{"compound": "isolated neutral S–Te atom pair", "system": "lowest electronic state found, spin-unrestricted", "method": "scalar-relativistic r2SCAN", "N↑ − N↓ at 0.25 Å separation": 0.00, "N↑ − N↓ at 0.3 Å separation": 2, "N↑ − N↓ at 0.45 Å separation": 2, "N↑ − N↓ at 0.5 Å separation": 4, "N↑ − N↓ at 0.6 Å separation": 2, "N↑ − N↓ at 0.7 Å separation": 2}